| Crystal | Symmetry | Theory | Bulk modulus [GPa] |
|---|---|---|---|
| tetragonal ordered Nb0.5Ta0.5C | P4/mmm | GGA-PBE | 313 |
| trigonal In3NPAs | P3m1 | GGA-PBEsol | 72 |
| Pb2SSe | Pmmn | MACE-MPA-0 (machine-learned potential) | 47 |
| cubic LiZn | Pm-3m | GGA-PBEsol | 41 |